Computed values

At the r²SCAN molecular dynamics level, the recoil ejection of S2MoF3 from the surface of MoS2 monolayer after addition of F at an areal density of 2.9 per square nanometre (S2MoF3 launched as a whole with 4.113 eV along the outward normal, its S having 2 bonds to surface Mo and lying 3.93 Å below the outermost atom, 1.40 nm² surface cell, T = 0 K, single trajectory) shows a maximum slab-atom displacement d_max as the S2MoF3 clears the surface of 1.47 Å.
According to r²SCAN molecular dynamics, the recoil ejection of GeF3 from the surface of p(2×2)-reconstructed Ge(100) slab (initially adsorbate-free, tilted dimers) with F added at a surface density of 15.6 nm⁻² (3.807 eV center-of-mass recoil of GeF3 along the outward normal, with its Ge atom 1.12 Å below the highest atom and 1 Ge-Ge bond to the substrate, cell area 1.28 nm², T = 0 K, one trajectory) has a maximum slab-atom displacement d_max as the GeF3 clears the surface of 0.94 Å.
According to r²SCAN molecular dynamics, the recoil ejection of Si2HCl3 from the surface of initially bare Si(100), with buckled dimers (p(2×2)), then modified (added HCl: 6.8 per nm²) (kick along the outward normal to the group Si2HCl3 as a whole, which has 2 Si-Si bonds to the surface and whose Si lies 3.16 Å below the highest atom, 1.18 nm² cell at 0 K, one trajectory after a recoil of 23.22 eV) has a maximum slab-atom displacement d_max as the Si2HCl3 clears the surface of 0.44 Å.